First-principles data

| compound | symmetry | theory | ΔHf [eV per atom] |
|---|---|---|---|
| tetragonal TiFeCo2Ir2Al2 | P-4m2, no. 115 | DFT-r2SCAN | -0.73 |
| C22H28Cl6O2Sn2 | P-1 | r²SCAN+rVV10 | -0.28 |
| SrIrGeSi2 | I4mm | DFT-r2SCAN | -0.63 |
| Ca2NiRhSn4 | Amm2 | DFT-r2SCAN | -0.59 |
| Zr3Al | I4/mmm | DFT-r2SCAN | -0.28 |
| monoclinic RbLiZnBr4 | P21/m, no. 11 | r²SCAN+rVV10 | -1.50 |
| monoclinic Sr2HgO2Br2 | C2/m, no. 12 | DFT-r2SCAN | -2.16 |
| hexagonal Sr3RhIn3Ge2 | P-62m, no. 189 | DFT-r2SCAN | -0.61 |
| trigonal PaZrMoO6 | P-31c, no. 163 | r²SCAN+U | -3.18 |
| Sc4W2Ga3C3 | C2/c | DFT-r2SCAN | -0.63 |
| trigonal Zr10GaSb6 | P-31m, no. 162 | DFT-r2SCAN | -0.83 |
| eta-carbide W6Co6C | - | DFT-r2SCAN | 0.01 |